Simulation summary

## α-cristobalite SiO2(101) with 4.9 single silanols per nm², reaction O-VO(OiPr)2* + H2O → O-VO(OH)(OiPr)* + iPrOH (co-reactant's ligand exchange; following O-H* + VO(OiPr)3 → O-VO(OiPr)2* + iPrOH; the grafted V is bonded to one O of the surface), 1.63 nm² cell
r2SCAN+rVV10 results
remark: this method missed its lab check on barriers; the reference surface relaxed to a lower form
activation barrier from the adsorbed state: 0.64 eV
ΔE‡ measured from the infinitely separated reactants: -0.05 eV
Eb,rev referenced to the adsorbed products: 0.43 eV
overall reaction barrier, maximum energy rise from any state to a subsequent state, including product desorption: 1.06 eV

## Ge(111), with one H on each top Ge atom, etch step (*Ge)SiI3 + I(g) → *Ge• + SiI4(g) (I• breaking the last Si-Ge back bond, from the Si side), 1.25 nm² cell
RPBE//r2SCAN+rVV10 results
remark: r2SCAN+rVV10 missed its lab check on barriers; a barrierless path may exist; semilocal DFT tends to lower or remove radicals' barriers
intrinsic activation energy (relative to the adsorbed reactant): 0.58 eV
overall activation energy with desorption included, taken as the largest climb from any state to a later one: 0.58 eV